Calculated properties

PBEsol predicts that CrWN2 (Cm) (-0.75% biaxial strain in the (001) plane) has a density of states within about 0.4 eV of the Fermi level of 0.465 states/eV per atom, a largest spin moment on one atom of 2.007 μB, an energy relative to the unstrained cell of 2.127 meV/atom and a mean in-plane stress, positive in tension of -4.926 GPa.

rigid-ion Morse (force field) predicts that rock-salt zinc monoxide ([001] axis strained uniaxially by +0.75%) has an energy relative to the unstrained cell of 0.392 meV/atom and a uniaxial stress, positive in tension of 1.817 GPa.

r2SCAN predicts that MgSn3PbSe5 (Cm) has a volume of 26.8 Å³ per atom.

PBEsol predicts that barium dicarbide (C2/m, monoclinic) has a volume of 22.7 Å³ per atom.